1. reaction Ru(Me-amd)2(CO)2* → Ru(Me-amd)(CO)2* + Me-amd* on Ru(0001) precovered with 12.6 Si per nm², 1.59 nm² cell, Me-amd: N,N'-dimethylacetamidinate: harmonic transition-state theory on RPBE//rev-vdW-DF2 (remark: the layer has a lower arrangement that the search missed; the surface itself rearranges; the search may have missed a lower arrangement of the layer; the path may rise further; only an estimate, as no saddle converged; may be too fast, as any rise to the separated fragments isn't counted) common logarithm of the reaction probability per molecule striking the surface from the gas at 300 °C -11.1